DFT results

* NiZnSi (space group Pmmm): AM05 density of states within about 0.2 eV of the Fermi energy 0.420 states/eV per atom, average Fermi velocity 6.495 10⁵ m/s
* ordered Ta₀.₆₂₅Nb₀.₃₇₅ (space group P4/mmm): DFT (LDA) density of states within about 0.2 eV of the Fermi energy 1.402 states/eV per atom